DFT results

- interfacial H at coincident Ru(0001)/TaN(0001) (WC type, N-terminated), interfacial solute density of one atom per 1.01 nm², 16:13 surface cells in coincidence at 13.9°, TaN side strained by 2.2% and 2.2%: r2SCAN (remark: this method missed its lab check; an idealized interface, with no sites tried inside the TaN; the fracture surfaces are metastable) change in Griffith work of interfacial separation per solute atom (Rice-Wang, negative if embrittling), solute on the ruthenium fracture surface -0.99 eV, change in work of separation per area for cleavage that leaves the solute on ruthenium -0.16 J m⁻²
- Cu substituting for Mo at the (211) twin boundary in C11b MoSi2, one solute atom per 0.85 nm²: r2SCAN (remark: not checked against measurements) Rice-Wang ΔW_sep per solute, most favorable free-surface site on either side of the fracture (< 0 embrittling) -1.81 eV, change in the Griffith work of interfacial separation due to the solute (most stable site on either fracture surface) -0.34 J m⁻², surface segregation energy from a substitutional site in bulk MoSi₂, solute at its most stable site on either fracture surface (negative if bound) -2.86 eV
- interstitial F at the C54-TiSi₂(001)/Ti-terminated TiN(111) coincidence interface, 1.38 nm² per solute atom, 7:19 coincidence of surface unit cells, 4.2° in-plane rotation, strain in TiN of -3.1% and -3.6%, a-axis shortest and c-axis longest: r2SCAN (remark: this method missed its lab check; an idealized interface, with no sites tried inside the TiN; may not be fully relaxed; the host has moments that may be an artifact; the interface was relaxed in a higher electronic state; the conductor would break within itself first) free-surface minus interface segregation energy per solute atom (Rice-Wang, negative = embrittling), with the solute on the TiSi₂ fracture surface -1.73 eV, segregation-induced change in W_sep per unit area (solute staying on the TiSi₂ fracture surface) -0.20 J m⁻²
- N at the coincidence interface of Rh(111) with Ti-terminated TiN(111), one solute atom per 1.00 nm², matched at 16:13 surface cells, rotated by 13.9°, TiN strained by -0.4% and -0.4%: RPBE (remark: the same calculation in r2SCAN missed its lab check; an idealized interface, with no sites tried inside the TiN; the conductor would break within itself first) change in Griffith work of interfacial separation per solute atom (Rice-Wang, negative if embrittling), solute on the rhodium fracture surface -0.32 eV
- O segregant at the Ti-terminated Mo(110)/TiN(111) coincidence interface, interfacial solute density of one atom per 0.98 nm², 14:13 surface cells in coincidence at 0.8°, TiN side strained by 0.2% and -2.7%: PBEsol (remark: the same calculation in r2SCAN missed its lab check; an idealized interface, with no sites tried inside the TiN) free-surface minus interface segregation energy per solute atom (Rice-Wang, negative = embrittling), with the solute on the TiN fracture surface -2.11 eV
- silicon at the coincidence-lattice interface of rhodium (111) with the nitrogen-terminated (0001) face of WC-type TaN, interfacial solute density of one atom per 1.00 nm², 16:13 surface cells in coincidence at 13.9°, TaN side strained by 1.5% and 1.5%: PBEsol (remark: the same calculation in r2SCAN missed its lab check; an idealized interface, with no sites tried inside the TaN; the fracture surfaces are metastable) free-surface minus interface segregation energy per solute atom (Rice-Wang, negative = embrittling), with the solute on the TaN fracture surface 0.21 eV
- interfacial S in the Cu(111)/Si₃N₄(0001) coincidence interface (beta polymorph of Si₃N₄), interfacial solute density of one atom per 0.50 nm², 9:1 surface cells in coincidence at 0°, Si₃N₄ side strained by -0.3% and -0.3%: PBEsol (remark: the same calculation in r2SCAN missed its lab check; an idealized interface, with no sites tried inside the Si3N4; the conductor would break within itself first; the fracture surfaces are metastable) change in Griffith work of interfacial separation per solute atom (Rice-Wang, negative if embrittling), solute on the copper fracture surface -1.86 eV
- titanium at the coincidence interface of rhodium (111) with silicon-terminated 3C-SiC(111), interfacial solute density of one atom per 0.75 nm², 4:3 surface cells in coincidence at 30°, SiC side strained by 0.7% and 0.7%: RPBE (remark: the same calculation in r2SCAN missed its lab check; an idealized interface, with no sites tried inside the SiC; the conductor would break within itself first; includes a transfer of charge that parted faces wouldn't have) free-surface minus interface segregation energy per solute atom (Rice-Wang, negative = embrittling), with the solute on the SiC fracture surface 2.19 eV
- Cl on the Al site at the Σ11 (113)[11̄0] symmetric tilt grain boundary in L1_2 Al₃Sc, areal solute density 1/1.11 nm⁻²: RPBE (remark: not checked against measurements) effect of solute on work of separation, per solute atom, Rice-Wang (positive = cohesion-enhancing, negative = embrittling), without solute rearrangement to other surface sites -2.24 eV
- Mo at the Σ5 (310)[001] symmetric tilt grain boundary in fcc Cu, one solute atom per 0.81 nm²: RPBE (remark: only its sign in r2SCAN was checked against measurements) effect of solute on work of separation, per solute atom, Rice-Wang (positive = cohesion-enhancing, negative = embrittling), without solute rearrangement to other surface sites 1.22 eV
- H at the Ru/Ti coincidence interface (Ru(0001) ∥ Ti(0001)), interfacial solute density of one atom per 1.01 nm², 16:13 surface cells in coincidence at 13.9°, titanium layer strained by 2.2% and 2.2%: PBEsol (remark: the same calculation in r2SCAN missed its lab check; an idealized interface, with no sites tried inside the Ti; the conductor would break within itself first) change in Griffith work of interfacial separation per solute atom (Rice-Wang, negative if embrittling), solute on the ruthenium fracture surface 0.04 eV
- Ag at the Σ5 (310)[001] symmetric tilt grain boundary in fcc Rh, one solute atom per 0.91 nm²: r2SCAN (remark: only its sign was checked against measurements) effect of solute on work of separation, per solute atom, Rice-Wang (positive = cohesion-enhancing, negative = embrittling), without solute rearrangement to other surface sites -0.48 eV, change in work of separation per unit area (solute left in its as-cleaved position) -0.08 J m⁻²
- Σ3 (112)[11̄0] symmetric tilt grain boundary in CsCl-type RuAl with interstitial H, areal solute density 1/0.87 nm⁻²: RPBE (remark: not checked against measurements) Rice-Wang ΔW_sep per solute, most favorable free-surface site on either side of the fracture (< 0 embrittling) -0.68 eV
- Mg atom at the Cu/Ta₂N coincidence interface with Cu(111) parallel to Ta-terminated trigonal Ta₂N(0001), interfacial solute density of one atom per 0.72 nm², 13:9 surface cells in coincidence at 13.9°, Ta₂N side strained by -1.2% and -1.2%: PBEsol (remark: the same calculation in r2SCAN missed its lab check; an idealized interface, with no sites tried inside the Ta2N; the conductor would break within itself first) change in Griffith work of interfacial separation per solute atom (Rice-Wang, negative if embrittling), solute on the copper fracture surface -0.49 eV
- Zn solute at the (202̄1)[12̄10] symmetrical tilt grain boundary in hcp Ru, areal solute density 1/0.72 nm⁻²: RPBE (remark: only its sign in r2SCAN was checked against measurements) effect of solute on work of separation, per solute atom, Rice-Wang (positive = cohesion-enhancing, negative = embrittling), without solute rearrangement to other surface sites -0.74 eV
- substitutional Al on the Si sublattice at the Σ5 (310)/[001] STGB in fluorite CoSi₂, areal solute density 1/0.89 nm⁻²: PBEsol (remark: not checked against measurements; the fracture surfaces are metastable; a lower, rearranged form isn't counted) Rice-Wang ΔW_sep per solute, most favorable free-surface site on either side of the fracture (< 0 embrittling) -0.04 eV
- Cl substituting for Si at the coincidence interface of B20 CoSi(001) with Ta-terminated WC-type TaN(0001), interfacial solute density of one atom per 1.54 nm², 8:21 surface cells in coincidence at 0°, TaN side strained by -0.5% and -1.5%: r2SCAN (remark: this method missed its lab check; an idealized interface, with no sites tried inside the TaN; the host has moments that may be an artifact; the interface was relaxed in a higher electronic state; the conductor would break within itself first) free-surface minus interface segregation energy per solute atom (Rice-Wang, negative = embrittling), with the solute on the TaN fracture surface -3.69 eV, segregation-induced change in W_sep per unit area (solute staying on the TaN fracture surface) -0.38 J m⁻²
- fcc Ir symmetric tilt Σ5 (210)/[001] GB with Mn solute, areal solute density 1/0.83 nm⁻²: PBEsol (remark: only its sign in r2SCAN was checked against measurements; the fracture surfaces are metastable) Rice-Wang ΔW_sep per solute, most favorable free-surface site on either side of the fracture (< 0 embrittling) -0.81 eV
- H at the coincidence interface of Ir(111) with bcc Ta(110), interfacial solute density of one atom per 0.77 nm², 6:5 surface cells in coincidence at 19.5°, tantalum layer strained by 0.8% and -1.3%: RPBE (remark: the same calculation in r2SCAN missed its lab check; an idealized interface, with no sites tried inside the Ta; the conductor would break within itself first) change in Griffith work of interfacial separation per solute atom (Rice-Wang, negative if embrittling), solute on the iridium fracture surface -0.30 eV
- Ru at the symmetric Σ17 [001] tilt grain boundary with (530) boundary plane in bcc Mo, areal solute density 1/0.87 nm⁻²: PBEsol (remark: only its sign in r2SCAN was checked against measurements) Rice-Wang ΔW_sep per solute, most favorable free-surface site on either side of the fracture (< 0 embrittling) 0.20 eV
- Nb at the Mo(110)/N-terminated wurtzite AlN(0001̄) coincidence interface, interfacial solute density of one atom per 0.84 nm², 6:5 surface cells in coincidence at 19.5°, AlN side strained by 1.4% and -0.6%: PBEsol (remark: the same calculation in r2SCAN missed its lab check; an idealized interface, with no sites tried inside the AlN) change in Griffith work of interfacial separation per solute atom (Rice-Wang, negative if embrittling), solute on the molybdenum fracture surface 0.24 eV
- θ-CuAl₂ with W substituted on Al sites at the (101)[010] symmetric tilt grain boundary, areal solute density 1/0.92 nm⁻²: PBEsol (remark: not checked against measurements; a lower structure of the clean boundary exists) Rice-Wang ΔW_sep per solute, most favorable free-surface site on either side of the fracture (< 0 embrittling) 0.24 eV
- S substituting for Si at the coincidence interface of Si-terminated CoSi2(111) with β-Si3N4(0001), one solute atom per 0.49 nm², matched at 4:1 surface cells, rotated by 0°, Si3N4 strained by -1.2% and -1.2%: PBEsol (remark: the same calculation in r2SCAN missed its lab check; an idealized interface, with no sites tried inside the Si3N4; the fracture surfaces are metastable) free-surface minus interface segregation energy per solute atom (Rice-Wang, negative = embrittling), with the solute on the CoSi₂ fracture surface -1.72 eV
- interstitial O at the coincidence interface of tetragonal WSi2(110) with N-terminated TiN(111), one solute atom per 0.71 nm², matched at 4:9 surface cells, rotated by 0.2°, TiN strained by 1.2% and 0.4%: RPBE (remark: the same calculation in r2SCAN missed its lab check; an idealized interface, with no sites tried inside the TiN) free-surface minus interface segregation energy per solute atom (Rice-Wang, negative = embrittling), with the solute on the WSi₂ fracture surface -1.82 eV
- substitutional Si on Al sites at the Al₃Sc(111)/TaN(0001) interface (WC-type TaN, Ta-terminated), interfacial solute density of one atom per 0.87 nm², 1:4 surface cells in coincidence at 0°, TaN side strained by -1.6% and -1.6%: r2SCAN (remark: this method missed its lab check; an idealized interface, with no sites tried inside the TaN; the host has moments that may be an artifact; the conductor would break within itself first) free-surface minus interface segregation energy per solute atom (Rice-Wang, negative = embrittling), with the solute on the Al₃Sc fracture surface -0.23 eV, segregation-induced change in W_sep per unit area (solute staying on the Al₃Sc fracture surface) -0.04 J m⁻²
- C at the coincidence interface of Ru(0001) with bcc Ta(110), interfacial solute density of one atom per 0.76 nm², 6:5 surface cells in coincidence at 19.5°, tantalum layer strained by 0.2% and -1.8%: RPBE (remark: the same calculation in r2SCAN missed its lab check; an idealized interface, with no sites tried inside the Ta; the conductor would break within itself first) change in Griffith work of interfacial separation per solute atom (Rice-Wang, negative if embrittling), solute on the ruthenium fracture surface 0.09 eV
- (112)[11̄0] symmetric tilt GB of C11b WSi₂ with an interstitial B solute, areal solute density 1/0.82 nm⁻²: RPBE (remark: not checked against measurements) Rice-Wang ΔW_sep per solute, most favorable free-surface site on either side of the fracture (< 0 embrittling) -0.47 eV
- Co at the coincidence interface of Ir(111) with Si-terminated 3C-SiC(111), one solute atom per 0.77 nm², matched at 4:3 surface cells, rotated by 30°, SiC strained by 1.9% and 1.9%: r2SCAN (remark: this method missed its lab check; an idealized interface, with no sites tried inside the SiC; the conductor would break within itself first; includes a transfer of charge that parted faces wouldn't have) free-surface minus interface segregation energy per solute atom (Rice-Wang, negative = embrittling), with the solute on the SiC fracture surface 0.69 eV, segregation-induced change in W_sep per unit area (solute staying on the SiC fracture surface) 0.14 J m⁻²
- interstitial H at the Σ7 (321)[-111] symmetric tilt grain boundary in CsCl-type NiAl, areal solute density 1/0.92 nm⁻²: PBEsol (remark: not checked against measurements) Rice-Wang ΔW_sep per solute, most favorable free-surface site on either side of the fracture (< 0 embrittling) -0.61 eV
- substitutional Cu on Si sites at the (101) twin boundary of MnP-type NiSi, areal solute density 1/1.01 nm⁻²: RPBE (remark: not checked against measurements; the fracture surfaces are metastable) Rice-Wang ΔW_sep per solute, most favorable free-surface site on either side of the fracture (< 0 embrittling) -0.30 eV
- substitutional Cl on Ru sites at the RuAl(110)/TaN(0001) interface (WC-type TaN, Ta-terminated), interfacial solute density of one atom per 1.51 nm², 6:10 surface cells in coincidence at 24.7°, TaN side strained by 1.6% and -0.5%: RPBE (remark: the same calculation in r2SCAN missed its lab check; an idealized interface, with no sites tried inside the TaN; the conductor would break within itself first) free-surface minus interface segregation energy per solute atom (Rice-Wang, negative = embrittling), with the solute on the RuAl fracture surface -3.93 eV
- nitrogen at the coincidence-lattice interface of molybdenum (110) with the tantalum-terminated (0001) face of WC-type TaN, interfacial solute density of one atom per 1.05 nm², 15:14 surface cells in coincidence at 0.4°, TaN side strained by 1.4% and -0.7%: PBEsol (remark: the same calculation in r2SCAN missed its lab check; an idealized interface, with no sites tried inside the TaN) free-surface minus interface segregation energy per solute atom (Rice-Wang, negative = embrittling), with the solute on the TaN fracture surface -0.87 eV